First-principles data

compound, symmetry, theory, K0 [GPa]
copper(II) aluminate, I4_1/amd, r2SCAN+U, 206